With rev-vdW-DF2, we obtain for CHCHCHCHCH on Ir(111) a shortest bond from adsorbate C to surface Ir of 2.06 Å and a longest C-C bond length within the adsorbate of 1.49 Å.